Within r2SCAN+U, VInO2 (C2/m) is found to have a ⟨q_Bader⟩(In) of 0.67 e, a ⟨q_Bader⟩(V) of 1.94 e and a ⟨q_Bader⟩(O) of -1.30 e.

Ga3Zn3Mg2 (Pmmm) was studied in DFT-r2SCAN, where its ⟨q_Bader⟩(Mg) equals 1.59 e, its ⟨q_Bader⟩(Zn) equals -0.42 e and its ⟨q_Bader⟩(Ga) equals -0.64 e.

Within DFT-r2SCAN, Au6Sr2GeSi (Pmmn) is found to have a ⟨q_Bader⟩(Sr) of 1.50 e, a ⟨q_Bader⟩(Au) of -0.73 e, a ⟨q_Bader⟩(Ge) of 0.33 e and a ⟨q_Bader⟩(Si) of 1.05 e.

Within DFT-r2SCAN, IrNiYb (Imma) is found to have a ⟨q_Bader⟩(Yb) of 1.39 e, a ⟨q_Bader⟩(Ni) of -0.27 e and a ⟨q_Bader⟩(Ir) of -1.12 e.

Within DFT-r2SCAN, Ag2LaCa2 (P4/mbm) is found to have a ⟨q_Bader⟩(Ca) of 1.30 e, a ⟨q_Bader⟩(La) of 0.54 e and a ⟨q_Bader⟩(Ag) of -1.57 e.

Within DFT-r2SCAN, AlBa3Ge3 (Imm2) is found to have a ⟨q_Bader⟩(Ba) of 1.14 e, a ⟨q_Bader⟩(Al) of 0.93 e and a ⟨q_Bader⟩(Ge) of -1.45 e.

CoMoTi2 (P4/mmm) was studied in DFT-r2SCAN, where its ⟨q_Bader⟩(Ti) equals 1.18 e, its ⟨q_Bader⟩(Mo) equals -1.09 e and its ⟨q_Bader⟩(Co) equals -1.28 e.

Within DFT-r2SCAN, Al3CrLa2 (R-3m) is found to have a ⟨q_Bader⟩(La) of 1.09 e, a ⟨q_Bader⟩(Cr) of -0.20 e and a ⟨q_Bader⟩(Al) of -0.66 e.